First-principles data

Calculations on Cl substituting for Al at the Σ3 (111)[1-10] symmetric tilt grain boundary in CsCl-type RhAl (substituting on the most compressed Al site, one solute atom per 0.61 nm²) with DFT (r2SCAN) (remark: not checked against measurements; the solute relaxes over 1 Å off that site) yield an impurity segregation energy with respect to a substitutional lattice site in bulk RhAl (negative if bound) of -0.39 eV.